Simulation summary

## amorphous GeO2, reaction Ge-O + CH3OH → Ge-OCH3 + H-O of one molecule with one Ge-O bond, at one 1.77 Å bond picked for a low transition state, with the attacked Ge bonded to 4 O, and the leaving O to 2 Ge at an angle of 124° to the bond
PBE0-D3(BJ) on r²SCAN+rVV10 geometries results
remark: a learned potential made the glass
calculated E_LUMO − E_HOMO at Γ for the starting cell without the molecule: 6.01 eV
calculated reactant-state energy gap of the cell at the Gamma point (molecule alongside): 5.74 eV
calculated Γ-point band gap of the cell at the transition state: 5.60 eV
calculated supercell band gap at Γ in the product state: 5.53 eV

## solid Fe(C8H14NO)2 (C8H14NO has SMILES CC([O-])=CC(C)=NC(C)C), molecular crystal, space group Iba2, 4 formula units per primitive cell
r²SCAN+rVV10//rev-vdW-DF2 results
remark: the same calculation in rev-vdW-DF2 missed its lab check on differences between like compounds
enthalpy of sublimation at 298 K: 141.3 kJ mol⁻¹

## ZrF4 in the amorphous phase, ligand transfer F* + Hhfac → hfac* + HF, which hands hfac to a top Zr atom (originally bonded to 6 F), surface unit cell of 1.39 nm²
r²SCAN+rVV10 results
remark: one site of one small amorphous model; other bonds change too
zero-point contribution to the reaction energy with reactants and products both at infinite separation: -0.09 eV

## anatase titanium dioxide, Cr-on-Ti substitution, charge +1, spin 1/2, about Cs symmetry, nucleus: Ti with 6 O at 1.87 to 2.02 Å, 3.0 Å from the atom with the most spin, mean of 2 alike
PBEsol on HSE06 geometries results
remark: hardly checked against measurements for such a metal
isotropic hyperfine parameter a for ⁴⁷Ti: -7.81 MHz
dipolar hyperfine constant T for ⁴⁷Ti (A∥ = a_iso + 2T): -0.70 MHz

## silicon carbodiimide nitride in Aea2, Sn-on-C substitution
HSE06 results
remark: the host's gap may be too narrow
charge-state transition level (0/−) referenced to the VBM: 2.75 eV
charge-state transition level (0/−) under the CBM: 3.03 eV
charge-state transition level (−/2−) referenced to the VBM: 3.45 eV
charge-state transition level (−/2−) under the CBM: 2.34 eV

## unsupported 8-cation-layer (001) slab cleaved from ferroelectric o-ZrO2 (Pca21), polar axis [001], 2 H2O added to each side of the 27 Å² surface cell, positive and negative refer to the as-cut polarization
PBEsol on r²SCAN+rVV10 geometries results
remark: not checked against measurements; the film left that phase as it relaxed, and what it became depends on the search
surface excess energy per unit area relative to the parent crystal and gaseous H2O at 0 K, averaged over both sides: -0.275 J/m²
excess energy over the bulk monoclinic (P21/c) polymorph and free H2O molecules at 0 K: -5.1 meV per cation

## FeAl in Pm-3m, cleavage on the (111) plane, with a stepped cut in a cell of 4.02 × 6.96 Å
r²SCAN results
remark: not checked against measurements; a lower, probably false magnetic state was set aside
relaxed work of separation W_sep for the lowest-energy structure found with r2SCAN (both surfaces combined): 5.59 J/m²

## second transition state in the aqueous cleavage of the Si-C bond of Si(OH)3-CH2SiH3 (a cluster model of SiC or SiCO) by HF, 6 further explicit waters, etchant at 1 mol/L, dissociative path; at this point: Si-C breaks and 2 H transfers
B3LYP-D4/C-PCM results
length of the Si–C bond to the leaving group: 2.185 Å
absolute value of the imaginary frequency: 624 cm^-1

## (0001) face of ruthenium with 25% of its hcp hollows filled by oxygen in a 2×2 superstructure, Si atom (in C8H20N2Si; bonded to 2 N, and to O and 2 Ru of the surface) of reacted SiH2(NEt2)2 (split into C8H20N2Si (on O and Ru) and 2 × H (on Ru)), θ = 0.57 nm⁻²
r²SCAN ΔSCF on r²SCAN+rVV10 geometries results
remark: its lab check passed, but had no case like this; other products may be lower
Si 2p3/2 binding energy (referenced to the Fermi level, calibrated to one measured line): 100.76 eV

## V_O near the a-HfO2/1L-WS2 interface, in a-HfO2, 6.1 Å from interface 2, site bonded to 3 Hf, EF at the monolayer WS2 VBM, referenced to molecular O2
HISS results
remark: one site in one model; a nearby site is lower; a lower state of another sort isn't counted; not converged with the cell's size; a lower structure may be missing; not checked against measurements
defect formation energy in charge state +2: 0.34 eV

## reaction Al(dmap)(CH3)2* → Al(dmap)(CH3)* + CH3* on Al/Cu-terminated θ-CuAl2(101), dmap: 1-dimethylamino-2-propoxide
optB88-vdW//rev-vdW-DF2 results
remark: this method puts whole depositions too far uphill
reaction energy with each species adsorbed separately: -0.29 eV

## shorted MFM stack of IrAl(110)/o-HfO2(001) (Pca21)/IrAl(110), 8 cation planes thick, CsCl-type IrAl strained to fit the film, abrupt single-domain model, polarization counted from cubic fluorite, polarized from bottom to top, with one O moved from the film's outermost layer into the electrode at the bottom interface, one per 79 Å², neutral cell, planes counted from the interface that the polarization points away from
r²SCAN+rVV10 results
remark: not checked against measurements
DOS at the Fermi level in cation layer 1: 0.069 per eV per cation
DOS at the Fermi level in cation layer 2: 0.0032 per eV per cation
DOS at the Fermi level in cation layer 3: 0.00029 per eV per cation
DOS at the Fermi level in cation layer 4: 1.8e-05 per eV per cation
DOS at the Fermi level in cation layer 5: 2.3e-05 per eV per cation
DOS at the Fermi level in cation layer 6: 0.00029 per eV per cation